Computed values

With DFT-HSE06, we obtain for a B atom occupying a C lattice site paired with a B atom occupying a C lattice site (B_C–B_C) in 4H-silicon carbide (4H polytype, charge +1, spin 1/2, on the quasi-cubic site of C and the quasi-cubic site of C, about C1 symmetry, nucleus: C with 4 Si at 1.84 to 1.91 Å, 3.12 Å from the atom with the most spin) (remark: probably depends on the cell's size) a ¹³C isotropic hyperfine parameter a_iso of 4.75 MHz, a ¹³C anisotropic hyperfine parameter b (A∥ = a + 2b) of 5.50 MHz, an atomic spin population (Voronoi partitioning) of 0.044 electrons, a s-projected spin magnetization within the atom's PAW sphere of 0.002 electrons and a p-projected spin magnetization within the atom's PAW sphere of 0.028 electrons.
Calculations on interstitial N paired with interstitial H (Nᵢ–Hᵢ) in m-hafnium dioxide (minimum-energy configuration at every charge state) with DFT-HSE06 (remark: not checked against measurements) yield a lowest principal elastic dipole moment at charge 0 (positive sign: defect expands the lattice) of 0.3 eV, an intermediate eigenvalue of the elastic dipole tensor in charge state 0 (positive for lattice expansion) of 4.6 eV and an elastic dipole tensor, max. principal value (q = 0, > 0 for expansion) of 11.1 eV.
With ωB97M-V//r²SCAN+rVV10, we obtain for the reaction O-H* + Hf(NMe2)4 → O-Hf(NMe2)3* + HNMe2 (Hf(NMe2)4 = tetrakis(dimethylamido)hafnium) at a full inhibitor layer of acetylacetone (enol) (bound by Hacac + OH* → C5H7O2* + H2O; 3.0 per nm²) on hydroxylated monoclinic ZrO₂(1̄11) with 4.5 bridging OH nm⁻² (lateral cell area: 1.33 nm²) (remark: not checked against measurements; a higher saddle may lie on the way; an unconfirmed saddle) a transition-state energy relative to the separated reactants of 1.91 eV, a transition-state energy relative to the adsorbed state of 2.60 eV and a ΔETS, inhibited minus uninhibited surface, each at its best site of 4.55 eV.
Calculations on the 19 non-hydroxyl O atoms (those within 4 Å of the defect) at an O vacancy holding two H (charge +2; as one H on metal and a hydroxyl; the missing O was bonded to 1 In, 2 Ga and 1 Zn; nearest metals Zn at 1.8 Å, In at 2.0 Å, Ga at 2.4 Å, Ga at 2.8 Å and Ga at 3.2 Å) in amorphous multicomponent oxide with In, Ga and Zn cations in a mole ratio of 1:2:1 with DFT-r2SCAN (remark: not checked against measurements; a learned potential made the glass; includes a lasting rearrangement of the glass; without the cell's charged background, about 0.2 eV higher per unit of positive charge) yield a mean initial-state ΔEB(O 1s) relative to the same atoms with no defect of 0.13 eV.
Calculations on an O atom (bonded to 1 In, 1 Ga and 2 Zn; 2.93 Å from the defect) at interstitial H (charge -1; as a hydroxyl; nearest metals Ga at 2.4 Å, Zn at 2.5 Å, In at 3.1 Å, Ga at 3.4 Å and Zn at 3.6 Å) in a-InGaZnO₄ (low density, 5.53 g/cc) with HSE06 on r²SCAN geometries (remark: such values missed their lab check; a learned potential made the glass; metals trap two of the electrons, and in HSE06 such forms are almost never as stable as charge +1; includes a lasting rearrangement of the glass) yield a C_Q(¹⁷O) of -2.46 MHz.
With r²SCAN molecular dynamics, we obtain for one impact of a neutral 6.8 eV Xe atom on clean Pt(111) (approach at 45° from perpendicular, extrapolated incoming path passing two first-layer Pt atoms at 1.84 and 1.91 Å, target temperature 0 K, depth increasing inward from the highest host atom) (remark: one trajectory, not a mean) a kinetic energy of the projectile at t = 1.3 fs of 6.86 eV, a kinetic energy of the projectile at t = 24 fs of 6.90 eV, a kinetic energy of the projectile at t = 44.4 fs of 6.90 eV, a kinetic energy of the projectile at t = 64.9 fs of 6.78 eV, a kinetic energy of the projectile at t = 85.7 fs of 6.29 eV and a kinetic energy of the projectile at t = 108.1 fs of 4.72 eV.
Calculations on interstitial N paired with a substitutional Sb atom (Nᵢ–Sb_Si) in silicon (Si) (total magnetic moment 1 μB for q = +1 and 0 μB for q = 0) with DFT-r2SCAN (remark: the carrier changes its orbital on the way; such barriers missed their lab check, and real ones can be far lower) yield a Marcus barrier for valence-band hole capture by the 0 charge state of 0.02 eV.
With scalar-relativistic MP2, we obtain for an isolated neutral Ga–Os atom pair (lowest state found, impact parameter b = 0, vs. Ecm) (remark: not checked against measurements; lacks spin-orbit coupling, which matters here) a classical turning point at 3 eV of 1.754 Å, a classical turning point at 10 eV of 1.592 Å and a classical turning point at 100 eV of 1.118 Å.